optB88-vdW//rev-vdW-DF2 run on the reaction RuO(C2H5)F3* → RuOF3* + C2H5* on Ru(0001) (remark: the same calculation in rev-vdW-DF2 missed its lab check; further bonds break past the saddle) finished: activation barrier from the adsorbed reactant = 0.57 eV
CCSD(T)//PBE0-D3(BJ) run on gas-phase reaction ZrCl4(NH3) → ZrCl4 + NH3 (remark: not checked against measurements) finished: bond dissociation enthalpy at 298 K = 92.4 kJ/mol
r²SCAN+rVV10 with spin–orbit coupling run on Ir on Pt's site beside a vacancy of S in free-standing monolayer 1T-PtS2 (remark: such values missed their lab check) finished: transition level above valence band (+1/0) = 0.08 eV, transition level below conduction band (+1/0) = 1.93 eV, transition level relative to the vacuum level (+1/0) = -6.52 eV, transition level above valence band (0/-1) = 1.13 eV, transition level below conduction band (0/-1) = 0.88 eV, transition level relative to the vacuum level (0/-1) = -5.46 eV
r²SCAN+rVV10 run on tetragonal (P42/nmc) HfO2 with Sc on 12.5% of the cation sites and compensating vacancies on 3.12% of the O sites, clamped to the polar phase's (001) plane at +2% biaxial strain, in its own lowest orientation, one quasi-random Hf28Sc4O62 cell (remark: not checked against measurements; the tetragonal cell is distorted, and is tetragonal only on average) finished: shortest edge of the pseudocubic cell = 5.031 Å, middle edge of the pseudocubic cell = 5.130 Å, longest edge of the pseudocubic cell = 5.309 Å
RPBE//r²SCAN+rVV10 run on HfF4(100), reaction Hf* + 4 F* + iPrOH(g) → Hf vacancy + HfF3(OiPr)(g) + HF(g) at a top Hf atom (originally bonded to 6 F), 1.52 nm² cell (remark: r2SCAN+rVV10 missed its lab check on which materials etch) finished: overall reaction energy per atom removed = 1.22 eV
ωB97M-V/SMD//B3LYP-D4 run on second transition state in the aqueous cleavage of the Si-H bond of Si(SiH3)F2-H (a cluster model of silicon) by OH⁻, 3 further explicit waters, etchant at 1 mol/L, associative path; at this point: Si-H breaks and 3 H transfers finished: Si-H Wiberg bond order (bond to the leaving group) = 0.19, intrinsic atomic orbital charge on the central Si = 1.55 e, intrinsic atomic orbital charge on the leaving H = -0.30 e
ωB97M-V//ωB97X-D3(BJ) run on gaseous SiH3Br, name: bromosilane finished: vertical ionization energy = 10.78 eV, adiabatic ionization energy = 10.47 eV
DD-r²SCAN run on C [Fd-3m, No. 227], substitutional Al dopant (Al_C), net magnetization 1 μB (q = 0), 0 μB (q = -1) (remark: such values missed their lab check) finished: emission width at 0 K (electron capture at charge 0) = 0.43 eV
DD-PBE0 run on peroxo defect of charge +2 arising from hole self-trapping in noncrystalline In-Ga oxide (In:Ga molar ratio 1:1), residing within a few Å of an O atom with states at the top of the valence band, original first shell: 2 Ga at 1.82 and 1.88 Å, 1 In at 2.26 Å (remark: a learned potential made the glass; not checked against measurements, and a related check on crystals missed; a single hole may be bound too weakly; one site in one model) finished: effective correlation energy U = -0.53 eV
r²SCAN ΔSCF on r²SCAN+rVV10 geometries run on bare (-111) surface of monoclinic HfO2, Si atom (in SiH3; bonded to 3 H, and to O of the surface) of reacted Si2H6 (split into SiH3 (on O) and SiH3 (on Hf)), θ = 0.76 nm⁻² (remark: not checked against measurements; other products may be lower) finished: core-level Si 2p3/2 binding-energy shift (relative to Si bonded to 3 H and Si in gaseous Si2H6) = 0.36 eV, initial-state part of the Si 2p3/2 shift (relative to Si bonded to 3 H and Si in gaseous Si2H6) = 1.31 eV, final-state (screening) part of the Si 2p3/2 shift (relative to Si bonded to 3 H and Si in gaseous Si2H6) = -0.95 eV
r²SCAN+rVV10//rev-vdW-DF2 run on cyclo[CH(SiCl3)CHCHCHCH] adsorbed on Si-terminated hexagonal MoSi2(10-11) (remark: the same calculation in rev-vdW-DF2 missed its lab check) finished: adsorption energy (negative if bound) = -1.56 eV, formation energy (against HCl(g), SiH4(g), CH4(g) and H2(g)) = 2.52 eV
transition-state theory on r²SCAN+rVV10 run on bare C54-phase TiSi2(001), tetrakis(dimethylamido)hafnium adsorbed on a full inhibitor layer of acetic acid (bound by AcOH → C2H3O2* + H*; 3.2 per nm²), less one molecule per cell,, at a gas pressure of 10 Pa, in a 1.57 nm² simulation cell (remark: not checked against measurements; the slab has a lower form; with estimated vibrations) finished: log10 of the equilibrium fractional coverage by the intact molecule, ignoring reactions (250 °C) = -4.4
r²SCAN+rVV10 run on a-SiO2 with 4.1 surface OH sites per nm², band of the antisymmetric deformation of CH3 bonded to O (4 modes per cell) at the reacting site after the step O-H* + Si(nPr)(OMe)3 → O-Si(nPr)(OMe)2* + MeOH, in-plane cell area of 1.5 nm² (remark: such values missed their lab check in r2SCAN+rVV10; one small patch, and a learned potential made the glass; the product may have lower forms) finished: harmonic wavenumber of the band's lowest mode = 1484 cm-1, harmonic wavenumber of the band's highest mode = 1500 cm-1
r²SCAN + T-matrix and Boltzmann transport run on zinc-blende BP, V_B, 1×10²⁰ cm⁻³ of defects in the -3 charge state, neglecting phonon-carrier scattering (remark: this method missed its lab check on dopants that give free carriers; a lower structure may have been missed; this charge state may not be the stable one) finished: lattice thermal conductivity at 300 K (free paths limited by boundaries to 20 nm) = 24.2 W/(m K), lattice thermal conductivity at 300 K (free paths limited by boundaries to 100 nm) = 49.4 W/(m K), lattice thermal conductivity at 300 K (free paths limited by boundaries to 1000 nm) = 88.2 W/(m K)
r²SCAN+rVV10 run on a-Ta2O5 slab with 4.7 surface OH per nm², reaction [C4H9S]* + Ru(tmm)(CO)3 → [C4H9S]Ru(tmm)(CO)2* + CO (Ru(tmm)(CO)3 = tricarbonyl(trimethylenemethane)ruthenium) at a full inhibitor layer of butanethiol (bound by BuSH + OH* → C4H9S* + H2O; 3.1 per nm²), less one molecule per cell,, A = 1.27 nm² per cell (remark: an unconfirmed saddle; one patch of a glass that a learned potential made; the slab has a lower form) finished: Bader charge of the reacting S atom at the transition state = -0.50 e, Bader charge of the reacting Ru atom at the transition state = 0.88 e, Bader charge of the reacting C atom at the transition state = 1.14 e
B2GP-PLYP-D3(BJ)//ωB97X-D3(BJ) run on the gas-phase dissociative ionization e⁻ + SiHMeCl → SiMeCl⁺ + H + 2 e⁻ (remark: not checked against measurements) finished: thermochemical threshold energy at 0 K = 10.89 eV